Formula	Symmetry	Case	Theory	Remark	Result
F2 I1 K1	P63/mmc	-	LDA	-	calculated band-gap energy 1.28 eV
Pt1 S1 Se1	C2/m	-	HSE	-	calculated direct band gap 1.668 eV
MgHgZn2S4	R3m	+2.4% biaxial strain in the (0001) plane	HSE	-	volume per atom 22.8 Å^3/atom
Hf1 S1 Se1	P3m1	external pressure of 1.5 GPa	PET-OMAD-S+D3(BJ) (machine-learned potential)	without LO-TO splitting	highest phonon wavenumber at q = 0 (without LO–TO splitting) 335 cm⁻¹
MoRu	Pmmn	-	GGA-PBEsol	-	volume per atom 14.4 Å^3/atom
Ga1 Hf1 Ir2	I4/mmm	-0.8% (001) biaxial strain	HSE	-	volume per atom 15.4 Å^3/atom
F1 K3 Te1	Pm-3m	-	LDA	-	calculated band-gap energy 2.27 eV
Ti3InO	Pm-3m	-	LDA	-	total magnetic moment per atom 0.00 μB per atom
As1 In7 Sb6	R3m	-	PET-MAD-S 1.6 (machine-learned potential)	without LO-TO splitting	highest phonon wavenumber at q = 0 (without LO–TO splitting) 210 cm⁻¹
ordered Cd0.6Hg0.4Te	R3m	-	SCAN0	-	calculated band-gap energy 1.17 eV
ordered Ge0.5Si0.5C	R3m	external pressure of 10 GPa	r²SCAN	-	lattice parameter a 3.102 angstrom; lattice parameter c 15.91 angstrom; mass density 4.684 g/cm^3; mean NN distance 1.749 angstrom; shortest Ge–X distance (X in the first shell) 1.939 angstrom; maximum distance from Ge to its first-shell neighbors 1.939 angstrom
BaSnN2	I-42d	-	rev-vdW-DF2	-	ΔE_f -0.36 eV atom⁻¹
O2 Sc1 Sn1	C2/m	-	optPBE-vdW	-	DOS within ~0.4 eV of E_F 0.120 states/eV per atom
NbRhCoNi3	R3m	-	PET-OMat-S (machine-learned potential)	not the ground state	bulk elastic modulus 209 GPa
Ga3 Ge3 S2 Sb3 Se1	P31m	-	vdW-DF3-opt2	-	ΔE_f -0.24 eV atom⁻¹
La4 S3 Sb2	P-3m1	-	r²SCAN+D3(BJ)	-	frequency of the lowest Γ-point optical mode (negative values denote imaginary frequencies) 29.36 cm⁻¹
Ta1 Zr3	Pmm2	-	GGA-PBEsol	-	DOS within ~0.2 eV of E_F 1.139 states/eV per atom; avg. Fermi velocity v_F 3.406 10⁵ m/s; Drude ħω_p (rms average over x, y and z) 4.794 eV; product of resistivity and electron mean free path, averaged over directions 9.278 10⁻¹⁶ Ω m²
Al2 In1 Zn4	C2/m	-	GGA-PBEsol	-	intrinsic resistivity at 300 K 11.1 μΩ·cm
La2PdIrIn4	Amm2	-	SCAN	-	DOS within ~0.4 eV of E_F 0.556 states/eV per atom
Ba1 Mg1 S2	Pnma	-	GGA-PBEsol	-	orientationally averaged electronic relative permittivity ε_r,∞ 5.005; isotropic average of the lattice thermal conductivity tensor at 300 K 2.394 W/(m K); directionally averaged lattice thermal conductivity at 300 K without isotope scattering 2.420 W/(m K); n_∞ (orientational average) 2.237
Cu1 Te2 Y1	I-42d	-	SCAN+rVV10	-	m_e* 1.35 m₀
TiTaMoAl	F-43m	-	SOGGA	-	volume per atom 15.9 Å^3/atom
N4 Y3 Zr2	P-3m1	-	LAK	-	volume per atom 15.7 Å^3/atom
Ga1 In2 Se2 Te1	P3m1	-0.8% uniaxial deformation along [11-20]	PET-OMAD-S+D3(BJ) (machine-learned potential)	-	energy difference ΔE with respect to the unstrained lattice 0.339 meV/atom; σ (uniaxial, tension positive) -0.481 GPa
Ag2 Cl6 Hf1	R-3	-	r²SCAN	-	frequency of the lowest Γ-point optical mode (negative values denote imaginary frequencies) 30.45 cm⁻¹; orientationally averaged electronic relative permittivity ε_r,∞ 3.652; n_∞ (orientational average) 1.911; birefringence Δn (n_e − n_o) 0.022
YScSn	P4/nmm	-	mBEEF	-	calculated band-gap energy 0.00 eV
As2 Ga2 In1 Sb1	Cm	-	r²SCAN	-	lattice parameter a 13.94 angstrom; unit-cell edge length b 4.217 angstrom; lattice parameter c 5.984 angstrom; mass density 5.483 g/cm^3; mean NN distance 2.517 angstrom; avg. distance from As to its 4 NNs 2.540 angstrom
AlInAsBi	Pmm2	-	PET-MAD-S 1.6 (machine-learned potential)	-	Hill-averaged shear modulus G_H 24.61 GPa; Young's modulus (Voigt–Reuss–Hill average) 63.44 GPa; ν_VRH 0.289; speed of sound (longitudinal, polycrystalline) 3.752 km s⁻¹; v_t (polycrystal) 2.044 km s⁻¹; elastic-constant Debye temperature T_D 218.4 K
Cu1 Hf1 Pd1 Sn1	F-43m	-	BLYP	without LO-TO splitting	highest phonon wavenumber at q = 0 (without LO–TO splitting) 123 cm⁻¹
Al2 Ba1 Mo1 O9 Sr2	P-3m1	-	r²SCAN	-	frequency of the highest optical mode at Γ in the computed cell 790.4 cm⁻¹; Sr3Al2MoO9–Ba3Al2MoO9 mixing energy (P-3m1 endmembers as reference) 10.24 meV/atom
Mn2FeSi	F-43m	-	r²SCAN	not the ground state; doubtful: the run may have ended in a false, metastable or unconverged electronic or spin state; without LO-TO splitting	highest phonon wavenumber at q = 0 (without LO–TO splitting) 334 cm⁻¹
ScCoNiB2	I-4m2	-	r²SCAN	-	ρλ along the c-axis 6.882 10⁻¹⁶ Ω m²